Computed values

We ran r2SCAN+rVV10 with HSE06 band edges on a RuO2 (100)/tetragonal GeO2 (110) Schottky contact, lattice match 2 (remark: this method failed a lab check: a barrier's change between two metals on one substrate) and found that its Schottky barrier Φn is 0.181 eV and its Schottky barrier Φp is 3.57 eV.
We ran r2SCAN+rVV10 with HSE06 band edges on a monoclinic MoO2 (10-1)/SnSe (100) (Pnma) Schottky contact, lattice match 2 (remark: this method failed a lab check: a barrier's change between two metals on one substrate) and found that its Schottky barrier Φn is 0.996 eV and its Schottky barrier Φp is -0.0135 eV.